Calculated properties

Within transition-state theory on CCSD(T)//PBE0-D3(BJ) with Lindemann falloff, the gas-phase reaction SiCl3OC(CH3)(CHC(CH3)(O)) → CH3CCC(CH3)O + SiCl3OH (remark: the same calculation in ωB97M-V missed its lab check on main-group rates) is found to have a base-10 logarithm of the reaction rate constant in s⁻¹ at 300 °C in N2 at 100 Pa of -13.1. B3 (zinc blende) AlN substitutionally doped with 2.08 cation% Mg and 2.08 anion% O (unstressed, disorder represented by a single Al47MgN47O quasirandom cell) was studied in r2SCAN+rVV10 (remark: not checked against measurements), where its ΔE vs. wurtzite (B4) equals 49.8 meV per formula unit.